Calculations on orthorhombic ordered Sn0.25Ge0.75S (space group Cmmm, #65) with DFT (PBE) yield a formation energy from the elements of -0.2 eV atom⁻¹.

With AM05, we obtain for trigonal InBN2 (space group P3m1, #156) a formation energy from the elements of 0.0 eV atom⁻¹.

With rev-vdW-DF2, we obtain for trigonal ordered TaWS0.5Se3.5 (space group P3m1, #156) (remark: doubtful: it includes the strain energy of another functional's geometry) a formation energy from the elements of -0.7 eV atom⁻¹.

Calculations on V2Te3 (space group R-3) with MACE-MPA-0 (machine-learned potential) yield a formation energy from the elements of -0.3 eV atom⁻¹.